{"formula": "NO adsorbed on Ru(0001) precovered with 1.9 (Cp) per nm²", "case": "1.59 nm² cell", "xc": "optB88-vdW//rev-vdW-DF2", "remark": "the same calculation in rev-vdW-DF2 missed its lab check on clean surfaces; the clean surface's cell may differ in width", "change in adsorption energy from the clean surface (positive if weaker) [eV]": -0.16}